1. cadmium bismuth chloride (Cd3BiCl3) in Pm: r²SCAN+D4 formation energy -0.81 eV/atom
2. intermetallic FeCo4Zn5 in P4/mmm: SevenNet-l3i5 (machine-learned potential) (remark: doubtful: it relaxed to a cell whose proportions differ from the given one's by over 8%) formation energy -0.03 eV/atom
3. strontium titanium platinum oxide (Sr2TiPtO6) in P4/mcc: MACE-MPA-0 (machine-learned potential) formation energy -2.44 eV/atom
4. ordered LiSn1.5Ge0.5Te3 in C2/m: GGA-PBEsol formation energy -0.40 eV/atom
5. Sn7Pb6Si in R3m: r²SCAN formation energy 0.16 eV/atom
6. HfPdMnGa in F-43m: rMS-RPBEl formation energy -0.43 eV/atom
7. MoWS2Te2 in P-6m2: PET-OMat-S (machine-learned potential) (remark: doubtful: it includes the strain energy of another functional's geometry) formation energy -0.47 eV/atom
8. cesium sodium zinc fluoride (Cs2NaZnF6) in Fm-3m: GGA-PBEsol formation energy -2.40 eV/atom